Calculated properties

We ran rev-vdW-DF2 on the band of the Si-O stretch of OH bonded to Si (mixed with the bend of OH bonded to Si; Si-O stretch of O bonded to Hf and Si; the higher in wavenumber of 2 such; 2 modes per cell) at the reacting site before the step O-H* + (O)2Hf(C5H5)(NMe2)* → (O)3Hf(C5H5)* + HNMe2 (earlier: HfCp(NMe2)3 binds at O-H and loses NMe2 as HNMe2, then the grafted group loses NMe2 as HNMe2 to another O-H) on amorphous SiO2 with 4.1 OH per nm² (1.5 nm² cell) (remark: such values missed their lab check in r2SCAN+rVV10; one small patch, and a learned potential made the glass) and found that its harmonic vibrational frequency (intensity-weighted average) is 959 1/cm.
When the band of the Si-N stretch of NH2 bonded to Hf and Si (mixed with the wag of NH2 bonded to Si; 2 modes per cell) at the reacting site after the step N-H* + Hf(NMe2)4 → N-Hf(NMe2)3* + HNMe2 on NH2/NH-terminated β-Si3N4(10-10) (4.5 NH2 nm⁻², 4.5 NH nm⁻²) (1.3 nm² cell) is calculated with r2SCAN+rVV10 (remark: such values missed their lab check in r2SCAN+rVV10; the product may have lower forms), the harmonic vibrational frequency (intensity-weighted average) is 757 1/cm.
We ran r2SCAN+rVV10 on the band of the O-H stretch of hydrogen-bonded OH bonded to two Hf (the higher in wavenumber of 2 such; one mode per cell) at the reacting site before the step O-H* + O-MoO2Cl* → (O)2MoO2* + HCl (earlier: MoO2Cl2 binds at O-H and loses Cl as HCl) on hydroxylated m-HfO2(-111) with 2.3 terminal and 2.3 bridging OH groups per nm² (1.3 nm² cell) (remark: such values missed their lab check in r2SCAN+rVV10; other bonds also changed, which the equation doesn't show) and found that its harmonic vibrational frequency is 3670 1/cm and its harmonic wavenumber with deuterium substituted for hydrogen is 2671 1/cm.
We ran r²SCAN on a Be–Sc defect pair (Be_{i}–Sc_{Ga}) in wurtzite gallium nitride in P6_3mc (charge +2, Cs symmetry, local vibrational mode: the 7th highest of 7, in a phonon gap) (remark: its lab check passed, but had no case like this) and found that its harmonic frequency is 461 1/cm.
When the band of the Al-O stretch of O bonded to Al, C and two Mo (mixed with the skeletal bend at O bonded to Al, C and two Mo; skeletal bend at Mo bonded to Al, 10 Mo and O; the higher in wavenumber of 2 such; one mode per cell) at the reacting site after the step AlMe2(OiPr) → AlMe(OiPr)* + Me* on bare Mo(110) (1.1 nm² cell) is calculated with r2SCAN+rVV10 (remark: such values missed their lab check in r2SCAN+rVV10; the product may have lower forms), the harmonic vibrational frequency is 483 1/cm and the harmonic wavenumber with deuterium substituted for hydrogen is 443 1/cm.
We ran PBEsol on the band of the rock of CH3 bonded to C (mixed with the skeletal bend at C bonded to two C and O; 8 modes per cell) at the reacting site after the step Si-H* + Ir(acac)3 → Si-Ir(acac)2* + Hacac on H-terminated Si(100)-(2×1) (one H per dimer atom) (1.2 nm² cell) (remark: the product may have lower forms) and found that its harmonic vibrational frequency (intensity-weighted average) is 984 1/cm.
We ran r2SCAN+rVV10 on the band of the symmetric C-H stretch of CH3 bonded to N (2 modes per cell) at the reacting site before the step O-H* + O-SiMe2(NMe2)* → (O)2SiMe2* + HNMe2 (earlier: SiMe2(NMe2)2 binds at O-H and loses NMe2 as HNMe2) on hydroxylated (0001) surface of α-Al2O3 at a bridging OH coverage of 15.3 nm⁻² (1.4 nm² cell) (remark: such values missed their lab check in r2SCAN+rVV10) and found that its harmonic vibrational frequency (intensity-weighted average) is 2940 1/cm, its 0→1 transition wavenumber (Morse oscillator estimate) is 2804 1/cm and its harmonic wavenumber with deuterium substituted for hydrogen is 2115 1/cm.